Calculated properties

Within PET-OMat-S+D3(BJ) (machine-learned potential), a sheet of SbScSe2Te (R3m) (1 layer) is found to have a cleavage energy of 0.50 J/m2.

A nanosheet of GaInSe2 (No. 186) (3 layers) was studied in PBE+D3(BJ), where its cleavage energy equals 0.30 J/m2.